First-principles data

Compound	System	Theory	q_Hirshfeld(Sc) [e]	Least positive Hirshfeld charge on one methylamido ligand [e]	Most positive Hirshfeld charge on one methylamido ligand [e]	Hirshfeld spin density on Sc	Lowest Hirshfeld spin population on one methylamido ligand	Highest Hirshfeld spin population on one methylamido ligand
gaseous Sc(NHMe)3⁺	doublet, cation of: tris(methylamido)scandium	ωB97X-D3(BJ)	0.80	-0.09	0.35	0.03	0.01	0.95